Computed values

formula; space group; method; single-axis share of the spin texture at the conduction band minimum in r²SCAN [%]; valley splitting Δ_v of the valence band edge at the r²SCAN level [meV]
HgIn2Se4 (mercury indium selenide); I-42m, No. 121; r2SCAN with spin-orbit coupling; 50; 0.000